diamond cubic Si (Fd-3m), substitutional C adjacent to substitutional Bi, charge 0, spin 1/2, about C3v symmetry, nucleus: Bi with 1 C at 2.60 Å and 3 Si at 2.65 Å, part of the defect, 2.6 Å from the atom with the most spin
functional: PBEsol on HSE06 geometries
site spin magnetisation (Voronoi-cell integration): 0.078 electrons